Calculated properties

francisite-type YCu₃O₂(SeO₃)₂Cl by r2SCAN+U -> average partial charge on yttrium by Bader partitioning 2.35 e, average partial charge on copper by Bader partitioning 1.22 e, average partial charge on selenium by Bader partitioning 2.09 e, average partial charge on chlorine by Bader partitioning -0.77 e, average partial charge on oxygen by Bader partitioning -1.18 e
K₄NdDy₃Te₈ (R3̄m) by HSE06 (remark: 4f levels left out) -> calculated energy gap 1.88 eV
Zn (R3̄m) by r²SCAN -> Zn 3d electron count per atom (filled states) 10, Zn 3d-band center vs. E_F (occupied states) -7.90 eV
YPd2In (Fm-3m) by r²SCAN -> In 5p electron count per atom (filled states) 2.3, In 5p-band center vs. E_F (occupied states) -2.66 eV
C₂₈H₂₆Cl₆N₄Pt (P1̄) by r2SCAN+rVV10 -> d_NN(N–H) 1.02 Å, d_NN(H–C) 1.08 Å, d_NN(N–C) 1.32 Å, C–C nearest-neighbor distance 1.36 Å, d_NN(Pt–Cl) 2.33 Å
C₆H₁₂CuN₆O₁₀ (P1̄) by r2SCAN+U+rVV10 -> magnetisation μ_0M 0.037 T
ZnAl₂B₂₈ (P1) by r2SCAN shifted to the HSE06 gap -> refractive index in the long-wavelength limit 3.08, ion-clamped dielectric constant 9.47, n at 589 nm 3.37, birefringence Δn at long wavelengths 0.102, Δn at 589 nm 0.118, threshold energy for direct absorption of 1 per micrometer 1.67 eV
La₅BiSe₄ (Immm) by r2SCAN+rVV10 -> formation energy per atom -2.05 eV/atom
AuAsSe (Cm) by r2SCAN+rVV10 -> ε_2^inter(3 eV) 12, ε_2^inter(5 eV) 9.9
SrPd₂SbAs (I4/mmm) by r²SCAN -> electric field gradient asymmetry η at the arsenic nucleus 0.00, absolute value of the nuclear quadrupole coupling constant of arsenic 85.0 MHz, highest pure quadrupole resonance frequency of arsenic 42.5 MHz
Ba₂LaInO₅ (Cmc2₁) by r²SCAN -> C11 169 GPa, C12 77.3 GPa, C13 44.8 GPa, C22 163 GPa, C23 76.2 GPa, C33 85.0 GPa
Y₃MgSc₃S₈ (R3̄m) by r²SCAN -> visible light transmission (VLT) through a 10 nm film 87 %, energy width ΔE of the hyperbolic window 0.00 eV, average interband ε₂ between 800 and 2500 nm 2.8